Formula, Space group, System, expt., Theory, Result
YPt3P, "P4mm, tetragonal", (001) in-plane biaxial strain of -3%, -, HSE, wavenumber of the lowest-lying optical phonon at the Brillouin zone centre (negative if imaginary) 83.83 cm^-1
ScSbF6, "C2/m, monoclinic", using the InSbF6 cell parameters, -, GGA-PBEsol, wavenumber of the lowest-lying optical phonon at the Brillouin zone centre (negative if imaginary) 34.14 cm^-1; one-third of the trace of the high-frequency dielectric tensor 2.608; directionally averaged long-wavelength refractive index 1.615
Mg2NF, "I41/amd, tetragonal", -, -, GGA-PBEsol, "wavenumber of the lowest-lying optical phonon at the Brillouin zone centre (negative if imaginary) 114.8 cm^-1; lattice thermal conductivity at 300 K, averaged over x, y and z 15.57 W m-1 K-1; κ_L perpendicular to c at 300 K 17.42 W m-1 K-1; c-axis phonon thermal conductivity κ_ph at T = 300 K 11.86 W m-1 K-1; average lattice thermal conductivity of the isotopically pure crystal at 300 K 15.88 W m-1 K-1"
cadmium sulfide, "R3m, rhombohedral", -, "CdS (P63mc): thermal conductivity = 15.91 W/(m K) (298 K); CdS (greenockite, P63mc): thermal conductivity = 14 W/(m K) (in the basal plane)", r²SCAN, "wavenumber of the lowest-lying optical phonon at the Brillouin zone centre (negative if imaginary) 29.58 cm^-1; lattice thermal conductivity at 300 K, averaged over x, y and z 11.88 W m-1 K-1; κ_L perpendicular to c at 300 K 12.23 W m-1 K-1; average lattice thermal conductivity of the isotopically pure crystal at 300 K 12.42 W m-1 K-1"